First-principles data

compound	symmetry	case	method	remark	result	observed
Zr_1 on Pt(100)	-	-	transition-state theory on PBEsol with r2SCAN+rVV10's prefactor	the same calculation in r2SCAN+rVV10 missed its lab check on barriers	rate constant k_hop(25 °C) per path, easiest direction 2.7e-12 s⁻¹; rate constant k_hop(100 °C) per path, easiest direction 1.8e-07 s⁻¹; rate constant k_hop(250 °C) per path, easiest direction 0.059 s⁻¹; rate constant k_hop(400 °C) per path, easiest direction 67 s⁻¹	-
reactant complex of the gas-phase ligand exchange Ni(tmeda)Cl2 + Al(CH3)3 → Ni(tmeda)(CH3)Cl + Al(CH3)2Cl	-	triplet; tmeda: tetramethylethylenediamine	ωB97M-V//ωB97X-D3(BJ) (ωB97X-V for some structures)	not checked against measurements	ΔH(298 K) relative to separated reactants -77.0 kJ/mol	-
Ti2AlC	P63/mmc, no. 194	Cl trapped at a vacancy of Ti, Cl adjacent to 3 Ti, after one Al hops from its regular site into the Ti vacancy	r2SCAN	-	smallest ħω of the three localized Cl modes in a rigid host lattice 23 meV; Cl vibrational energy ħω (middle of three modes, frozen host lattice) 24 meV; energy of the highest of the three local vibrational modes of Cl in a frozen host lattice 26 meV	-
amorphous SiO2 surface bearing 4.1 OH per square nanometre	-	etch step (*O)3Si(OH) + HF(g) + HF(g) → (*O)2SiF(OH) + *OH + HF(g) (HF breaking the Si-O back bond, with a second HF as the proton's relay), initial first coordination shell of one Si: four O neighbors at 1.60, 1.63, 1.64, 1.64 Å, in-plane cell area 1.45 nm²	HSE06-D3(BJ)//r2SCAN+rVV10	r2SCAN+rVV10 missed its lab check on barriers; one patch of a glass that a learned potential made; one site of one small amorphous model; the surface is metastable, as it has a lower form	Ea from the adsorbed state 1.36 eV	-
θ-Al2O3	C2/m, no. 12	Vac_Al-mediated Ca_Al diffusion, path: the lowest for long-range travel along one line, charge -4	r2SCAN	depends on the cell's size; a rival form or path lies close; not checked against measurements	ΔP_min, lowest principal value of the transition-state elastic dipole tensor less the orientational average of the ground-state one (P > 0 for expansion) -5.1 eV; intermediate principal value of the saddle-point elastic dipole tensor relative to the orientation-averaged ground state (positive = expansive) 11.0 eV; largest principal value of the saddle-point elastic dipole tensor relative to the orientationally averaged ground-state dipole tensor (positive for lattice expansion) 33.2 eV	-
Ru-for-Al substitution at the (211) twin boundary in θ-CuAl2	-	solute coverage 1.36 atoms/nm²	r2SCAN	not checked against measurements; may include another fault beside the boundary	segregation energy from the same sort of site in bulk CuAl2 (negative if bound) at the most stable site -1.12 eV	-
otherwise clean InSb(110)	-	reaction C2H5* → H* + C2H4(g) (β-hydride elimination; the group's β H atom goes to a surface Sb atom that is three or more bonds from its site) at two bonded surface atoms (In-C2H5 and bare Sb), 1.80 nm² cell	transition-state theory on rev-vdW-DF2//r2SCAN+rVV10	not checked against measurements; the products lie above the transition state	log10 kIS→TS (k in s⁻¹, IS = start of the path) at 300 °C 0.7; log10 kIS→TS (k in s⁻¹, IS = start of the path) at 400 °C 2.5; log10 kIS→TS (k in s⁻¹, IS = start of the path) at 500 °C 3.8	-
Mo	Im-3m, no. 229	randomly placed Ga atoms on Mo sites, 12.0 for every 100 atomic sites of the perfect crystal	LDA on PBEsol geometries	-	Fermi-level DOS per atom 0.60 states/(eV atom)	-
amorphous GeSe	-	reaction Ge-Se + HCl → Ge-Cl + H-Se of one molecule with one Ge-Se bond, at one 2.55 Å bond picked for a low transition state, with the attacked Ge bonded to 2 Se, and the leaving Se to 2 Ge at an angle of 107° to the bond	PBE0-D3(BJ) on r2SCAN+rVV10 geometries	a learned potential made the glass	calculated HOMO–LUMO gap at Γ of the initial molecule-free cell 1.92 eV; calculated Γ-point electronic gap of the cell in the initial state (molecule in place, not yet reacted) 1.85 eV	-
beta-Ga2O3	C2/m, no. 12	O self-interstitial next to Ge at the Ga position, charge 0, spin 1/2, on the Ga site with 4 O at a mean 1.84 Å, about C1 symmetry, nucleus: Ga with 6 O at 1.94 to 2.10 Å, 2.9 Å from the atom with the most spin	PBEsol on HSE06 geometries	this charge is never the stable one; the isotropic part lacks core polarization	gallium-69 contact hyperfine constant -23.5 MHz; dipolar hyperfine coupling T(⁶⁹Ga) (A∥ = A_iso + 2T) -0.47 MHz	-
single Ti atom adsorbed at a close-packed step of V(110)	-	-	transition-state theory on PBEsol	the same calculation in r2SCAN+rVV10 missed its lab check on barriers; only a scale, as the barrier is under 3 kT	Γ_hop per path on the terrace at 400 °C 3.3e+11 s⁻¹	-
gaseous Co(C2Me2)(CO)(NO)	-	name: (2-butyne)(carbonyl)(nitrosyl)cobalt	binary-encounter-Bethe (BEB) theory on G0W0 levels//ωB97X-D3(BJ)	not checked against measurements; spin-contaminated	total ionisation cross section σ_ion for 50 eV electrons 18.2 Å²; total ionisation cross section σ_ion for 70 eV electrons 20.0 Å²; total ionisation cross section σ_ion for 100 eV electrons 20.3 Å²; total ionisation cross section σ_ion for 200 eV electrons 17.3 Å²; total ionisation cross section σ_ion for 500 eV electrons 10.9 Å²; total ionisation cross section σ_ion for 1000 eV electrons 6.85 Å²	-
anatase cell of 16 TiO2 units with 2 Y and 1 Mo occupying Ti positions	-	most favorable arrangement found, P1 symmetry, no external stress, a ≤ b in the ideal anatase frame	PBEsol on r2SCAN+rVV10 geometries	not checked against measurements	average BEC of Ti along a 6.24 e; mean Ti BEC along b 6.14 e; mean Ti Born charge Z* parallel to the c axis 5.30 e; average BEC of Mo along a 7.57 e; mean Mo BEC along b 6.73 e; mean Mo Born charge Z* parallel to the c axis 7.17 e	-
indium gallium oxide (amorphous, 3 In per 1 Ga)	-	In atom (bonded to 5 O; 3.56 Å from the defect) at interstitial H (charge +1; as a hydroxyl; nearest metals Ga at 2.5 Å, In at 2.5 Å, Ga at 2.7 Å, In at 2.7 Å and Ga at 3.0 Å)	r2SCAN	not checked against measurements; a learned potential made the glass; includes a lasting rearrangement of the glass; without the cell's charged background, about 0.2 eV higher per unit of positive charge; with the core hole its sign may differ	initial-state In 1s core-level binding energy shift relative to the In average in the defect-free film -0.01 eV; initial-state In 1s core-level binding energy shift relative to the same atom in the defect-free structure -0.19 eV	-
amorphous oxide with a metal composition of In:Ga:Zn = 2:1:1	-	O atom (bonded to 1 In and 3 Ga; 3.14 Å from the defect) at two interstitial H from a split H2 (charge 0; as one H on metal and a hydroxyl; the metals nearest to either H are In at 1.7 Å, Zn at 2.5 Å, Ga at 2.6 Å, In at 2.6 Å and Ga at 3.0 Å)	LAK on r2SCAN geometries	such values missed their lab check; a learned potential made the glass; the structure isn't a minimum in HSE06	¹⁷O C_Q 1.71 MHz	-
Ta	P42/mnm, no. 136	-	r2SCAN	-	cell length a 10.221 angstrom; lattice parameter c 5.308 angstrom	a = 10.194, c = 5.313 Å (β)